Simulation summary

1. amorphous SiO2 surface with an OH density of 4.1 nm⁻², reaction O-H* + RuCp2 → O-Ru(C5H5)* + CpH (RuCp2 = bis(cyclopentadienyl)ruthenium) at a full inhibitor layer of (dimethylamino)trimethylsilane (bound by SiMe3(NMe2) + H* → SiC3H9* + C2H7N; 2.8 per nm²), surface cell area 1.45 nm², p = 10 Pa: transition-state theory on HSE06-D3(BJ)//r2SCAN+rVV10 (remark: not checked against measurements; one patch of a glass that a learned potential made; the slab has a lower form; with estimated vibrations) Arrhenius activation energy of the reaction from the adsorbed state at 250 °C 4.16 eV, log10 of the rate constant from the adsorbed state in s⁻¹ at 250 °C -28.5, log10 of the back-reaction rate constant in s⁻¹ at 250 °C 5.0, log10 of the reactive sticking coefficient at 250 °C -40.5